{"compound": "Cs5K3S2Se2", "space_group": "Cm", "method": "AM05", "remark": "doubtful: it includes the strain energy of another functional's geometry", "energy of mixing from Cs4SSe and K4SSe in the R-3m structure [meV/atom]": 23.22}
{"compound": "Cs2K2SSe", "space_group": "R3m", "method": "AM05", "remark": "doubtful: it includes the strain energy of another functional's geometry", "energy of mixing from Cs4SSe and K4SSe in the R-3m structure [meV/atom]": 33.21}